Calculated properties

LiCuGaAlS4 (space group #17) | r2SCAN+rVV10 | enthalpy of formation -1.08 eV/atom
Sr3Mg4Sn4 (space group #71) | r²SCAN | enthalpy of formation -0.60 eV/atom
Ag2HgSiO4 (space group #9), no spin | r²SCAN | enthalpy of formation -1.22 eV/atom
(VO)2(PO4)2·H2O (space group #2) | r2SCAN+U+rVV10 | enthalpy of formation -2.12 eV/atom
Cs2TeBrClF4 (space group #2) | r²SCAN | enthalpy of formation -2.24 eV/atom
AlRhO3 (space group R3c) | r²SCAN | enthalpy of formation -2.07 eV/atom
GaAlS2 (space group #15) | r2SCAN+rVV10 | enthalpy of formation -0.81 eV/atom
Ca2V3O8 (space group C2/m) | HSE06 | enthalpy of formation -2.86 eV/atom
NiZrTe2 (space group #53) | r²SCAN | enthalpy of formation -0.80 eV/atom
CrGeTe2 (space group #123) | r2SCAN+rVV10 | enthalpy of formation -0.17 eV/atom
BPH (space group P-3m1) | r²SCAN | enthalpy of formation -0.32 eV/atom
Ba3Y2O5Cl2 (space group I4/mmm) | r²SCAN | enthalpy of formation -3.32 eV/atom
Sc6Se5 (space group #12) | r²SCAN | enthalpy of formation -1.61 eV/atom
Na2C4H (space group Pmmm), no spin | r2SCAN+rVV10 | enthalpy of formation 0.03 eV/atom
Sr9Bi2Te6 (space group #12) | r2SCAN+rVV10 | enthalpy of formation -1.73 eV/atom
NaBaSr2GaSbAsTe2 (space group #14) | r2SCAN+rVV10 | enthalpy of formation -1.33 eV/atom